tetragonal TiZrPb<sub>2</sub>O<sub>6</sub> (space group P4mm) was studied in DFT (PBEsol), where its computed lowest direct bandgap equals 2.828 eV.